At the r2SCAN level, a Co interstitial defect in Ba2Ru7O18 [P-1, triclinic] shows a volume that one added Co atom takes up of 6.8 Å³ and a change of the cell's net moment with one Co atom added of 0.00 μB.
At the r2SCAN level, a Co interstitial defect in CaGdO2 [R-3m, rhombohedral] (remark: with one O atom pushed out of its site) shows a volume that one added Co atom takes up of 33.3 Å³.
According to r2SCAN, interstitial Co in thortveitite-type Sc2Ge2O7 [C2/m] has a volume that one added Co atom takes up of 7.3 Å³ and a change of the cell's net moment with one Co atom added of 3 μB.
At the r2SCAN level, a Co interstitial defect in Ca2GdO3 [P-3m1, trigonal] (remark: with one O atom pushed out of its site) shows a volume that one added Co atom takes up of 31.7 Å³.